Crystal	Space group	System	Theory	Remark	Result
ferroelectric Pca2_1 Hf0.5Zr0.5O2(001) film sandwiched between W(110) electrodes under short-circuit conditions	-	8 cation planes thick, ordered alloy, bcc W strained to fit the film, abrupt single-domain model, polarization counted from cubic fluorite, with 1/2 O removed and 1/2 N added for each outermost cation at its top interface, polarized away from the top interface	PBEsol on r2SCAN+rVV10 geometries	not checked against measurements	electric field in the film perpendicular to the interfaces (positive in the polarisation direction) 1.1 MV/cm
reactant complex of the gas-phase reaction HN(CH3)2 + Si(O)(OSiH3)2 → Si(OH)(OSiH3)2(N(CH3)2)	-	singlet; second reactant: a molecular model of a silanone, which is an Si=O; surface modeled: silica	PBE0-D3(BJ)//ωB97X-D3(BJ)	not checked against measurements	enthalpy relative to the separated reactants at 298 K -171.0 kJ/mol
freestanding (-111)-oriented monoclinic HfO2 (P21/c) thin film with a thickness of 3 cation layers	-	each surface carrying 4 added H2O per 44 Å²	r2SCAN+rVV10	the same calculation in HSE06 missed its lab check; some molecules are loosely bound and turn easily; sensitive to the arrangement of H; the k-mesh can miss a band edge	ionisation potential from the bulk valence band maximum at the higher-vacuum-level face 5.47 eV; ionization energy (IE) from the bulk VBM to the lower of the two faces' vacuum levels 5.44 eV
Pd2LuGe	Pnma	r2SCAN-relaxed structure, c < b < a	r2SCAN	-	ballistic conductance per unit area across the (111) plane 0.227 ×10¹⁵ S/m²
the reaction cyclo[CH2CHCHCH2CHCHCHCH]* → cyclo[CH2CHCHCHCHCHCHCH]* + H* on Cu(111)	-	-	RPBE//rev-vdW-DF2	not checked against measurements	ΔE_r (each adsorbed species calculated separately) -0.02 eV
an isolated pair of neutral Cu and Mo atoms	-	lowest electronic state found, relative to the separate atoms	scalar-relativistic ωB97M-V	not checked against measurements	interatomic potential energy U(r) at r = 2.2 Å -1.144 eV
one Sc adatom on a free-standing one-layer h-BN sheet with a single B vacancy whose 3 rim atoms are O in place of the host atoms	-	-	HSE06+rVV10 on r2SCAN+rVV10 geometries	the same calculation in r2SCAN+rVV10 missed its lab check	adsorption energy at the most stable site, relative to the isolated atom (positive = bound) 1.01 eV; transition-state energy for penetration relative to the free atom 0.90 eV; lowest-energy-site energy with respect to an adatom on the pristine monolayer -0.73 eV; energy at the through-sheet saddle point with respect to an adatom on the defect-free sheet 1.18 eV
SiCl2/t-WSi2(112) (Si-terminated)	-	-	r2SCAN+rVV10//rev-vdW-DF2	the same calculation in rev-vdW-DF2 missed its lab check	E_ads (negative if bound) -2.61 eV; reaction energy to form it from the gases HCl, SiH4 and H2 -2.53 eV